Within PBEsol, tetragonal silver gallium hafnium oxide (AgGaHf2O6) (P4/mmm) is found to have a DOS within ~0.2 eV of EF of 0.440 states/eV per atom.
Within LDA, PtNi3GeSi3 (Pm) (-1.5% uniaxial strain along [001]) is found to have a DOS within ~0.2 eV of EF of 0.311 states/eV per atom.
bcc In was studied in LDA, where its DOS within ~0.2 eV of EF equals 0.439 states/eV per atom and its average band velocity magnitude at EF equals 15.74 10⁵ m/s.
rhombohedral Ti2CN (R-3m) (+2.25% biaxial strain in the (0001) plane) was studied in AM05, where its DOS within ~0.2 eV of EF equals 0.318 states/eV per atom and its average band velocity magnitude at EF equals 6.014 10⁵ m/s.
cubic Ta4Ge3C (P-43m) was studied in LAK, where its DOS within ~0.2 eV of EF equals 0.433 states/eV per atom.
Within PBE, Zn5Ge (R32) (+2.25% biaxial strain in the (0001) plane) is found to have a DOS within ~0.2 eV of EF of 0.306 states/eV per atom and a mean in-plane normal stress in the tension-positive convention of 1.541 GPa.
Within PBEsol, monoclinic Ag3Cu3Sn2 intermetallic (Pm) (+3% uniaxial strain along [100]) (remark: doubtful: the k-mesh, or the interpolation on it, may be too coarse) is found to have a DOS within ~0.2 eV of EF of 0.276 states/eV per atom.
Within r²SCAN, 1T-TiSe2 (P-3m1) is found to have a DOS within ~0.2 eV of EF of 0.243 states/eV per atom and an average band velocity magnitude at EF of 3.910 10⁵ m/s.
Within PBEsol, trigonal iron iridium nickel silicide (FeIr3Ni2Si3) (P3m1) is found to have a DOS within ~0.2 eV of EF of 0.676 states/eV per atom, a near-EF spin polarization of 9.08 % and a maximum spin magnetic moment on a single atom of 1.470 μ_B.
cubic YPb3 intermetallic (Pm-3m) (on the lattice of CaPb3) was studied in PBE (remark: doubtful: the k-mesh, or the interpolation on it, may be too coarse), where its DOS within ~0.2 eV of EF equals 0.548 states/eV per atom and its average band velocity magnitude at EF equals 5.871 10⁵ m/s.
Within r²SCAN, TiCoNi2Al2 (Amm2) (-1.6% uniaxial strain along [010]) is found to have a DOS within ~0.2 eV of EF of 0.560 states/eV per atom, a strain energy of 2.110 meV atom⁻¹ and a stress along the uniaxial loading direction (positive for tension) of -3.441 GPa.
Within LDA, trigonal VSn2S3Se3 (P3m1) (-1% biaxial strain in the (0001) plane) is found to have a DOS within ~0.2 eV of EF of 0.244 states/eV per atom, a near-EF spin polarization of 63.99 % and a maximum spin magnetic moment on a single atom of 1.380 μ_B.
orthorhombic ordered Zr0.5Ti0.5Si (Pmmm) (at 16 GPa) was studied in PBEsol, where its DOS within ~0.2 eV of EF equals 0.474 states/eV per atom and its average band velocity magnitude at EF equals 5.305 10⁵ m/s.
Within RPBE, trigonal strontium gallium aluminum silicide (SrGaAl2Si) (P-3m1) (-2% uniaxial strain along [1-100]) is found to have a DOS within ~0.2 eV of EF of 0.282 states/eV per atom.
Within WC, cubic Cu3Sn intermetallic (Fm-3m) (on the lattice of Ge3Sn) is found to have a DOS within ~0.2 eV of EF of 0.319 states/eV per atom and an average band velocity magnitude at EF of 8.721 10⁵ m/s.
Within revPBE+D3(BJ), orthorhombic lutetium gallium antimonide (LuGaSb) (Imma) is found to have a DOS within ~0.2 eV of EF of 0.431 states/eV per atom.
Within PBE, TaHfCN (R3m) is found to have a DOS within ~0.2 eV of EF of 0.293 states/eV per atom and an average band velocity magnitude at EF of 7.766 10⁵ m/s.
Within MS2, rhombohedral ordered HgTe0.5S0.5 (R-3m) is found to have a DOS within ~0.2 eV of EF of 0.499 states/eV per atom and an average band velocity magnitude at EF of 5.861 10⁵ m/s.
rhombohedral tantalum niobium tungsten carbide (Ta2NbW2C5) (R-3m) (+3% biaxial strain in the (0001) plane) was studied in SCAN, where its DOS within ~0.2 eV of EF equals 0.380 states/eV per atom.
Within LAK, cubic lithium cobalt carbide (LiCo3C) (Pm-3m) is found to have a DOS within ~0.2 eV of EF of 0.329 states/eV per atom, a near-EF spin polarization of -15.54 % and a maximum spin magnetic moment on a single atom of 1.882 μ_B.
Within PBEsol, tetragonal WPt intermetallic (P4/mmm) is found to have a DOS within ~0.2 eV of EF of 0.787 states/eV per atom and an average band velocity magnitude at EF of 4.428 10⁵ m/s.
Ge-I was studied in WC+SOC, where its DOS within ~0.2 eV of EF equals 0.024 states/eV per atom.
tetragonal FeCo3PdNi3 intermetallic (P-4m2) (+2.4% uniaxial strain along [001]) was studied in LDA, where its DOS within ~0.2 eV of EF equals 1.176 states/eV per atom, its near-EF spin polarization equals -65.84 % and its maximum spin magnetic moment on a single atom equals 2.521 μ_B.
Within PBEsol, Ba2HfRuO6 (Fm-3m) (-0.75% uniaxial strain along [001]) is found to have a DOS within ~0.2 eV of EF of 0.273 states/eV per atom, a near-EF spin polarization of -91.51 %, a maximum spin magnetic moment on a single atom of 1.358 μ_B, a strain energy of 0.866 meV atom⁻¹ and a stress along the uniaxial loading direction (positive for tension) of -2.525 GPa.
rhombohedral ordered Ti0.5Hf0.5C (R-3m) was studied in PBEsol, where its DOS within ~0.2 eV of EF equals 0.150 states/eV per atom, its average band velocity magnitude at EF equals 5.716 10⁵ m/s, its Drude ħω_p (rms average over x, y and z) equals 3.622 eV, its intraband plasma frequency ωp (E ∥ ab) equals 3.542 eV, its ωp ∥ c equals 3.776 eV and its ⟨ρλ⟩ (orientational average) equals 24.34 10⁻¹⁶ Ω m².
Within PBE+SOC, ε-Ag3Sn (Pmmn) (+0.8% biaxial strain in the (010) plane) is found to have a DOS within ~0.2 eV of EF of 0.283 states/eV per atom.
Within PBE+D3(BJ), trigonal NbMoS3Se (P3m1) is found to have a DOS within ~0.2 eV of EF of 0.458 states/eV per atom.
Within PBE, rhombohedral lithium osmium oxide (LiOsO3) (R-3c) is found to have a DOS within ~0.2 eV of EF of 0.548 states/eV per atom.
orthorhombic hafnium zirconium niobium nitride (Hf2ZrNbN4) (Cmmm) (-3% uniaxial strain along [001]) was studied in PBE, where its DOS within ~0.2 eV of EF equals 0.352 states/eV per atom.
cubic tin lead oxide (SnPbO3) (Pm-3m) was studied in LDA (remark: doubtful), where its DOS within ~0.2 eV of EF equals 0.126 states/eV per atom.
AuZn2 (Fm-3m) was studied in PBE, where its DOS within ~0.2 eV of EF equals 0.376 states/eV per atom and its average band velocity magnitude at EF equals 10.95 10⁵ m/s.
monoclinic IrCuAl intermetallic (C2/m) was studied in PBE+SOC, where its DOS within ~0.2 eV of EF equals 0.519 states/eV per atom.